Within HSE06, a substitutional Bi impurity at the Te site in zinc telluride is found to have a distance from the Bi atom to its nearest neighbour, Zn (charge +1) of 2.68 Å, a displacement of the Bi atom from the lattice site (charge +1) of 0.08 Å, a distance from the Bi atom to its nearest neighbour, Zn (charge 0) of 2.62 Å and a displacement of the Bi atom from the lattice site (charge 0) of 0.07 Å.